Simulation summary

| formula | space group | case | method | remark | formation enthalpy [eV] |
|---|---|---|---|---|---|
| NbMoSSe₃ | Pmm2, #25 | neutral Se antisite on the S site, 24-atom cell, from the pure elements | HSE06+D3(BJ) | doubtful: it includes the strain energy of another functional's geometry | 0.34 |
| CeNi₂Si₂ | I4/mmm, #139 | neutral Ce antisite on the Ni site, 25-atom cell, from the pure elements | DFT-r2SCAN | - | 3.20 |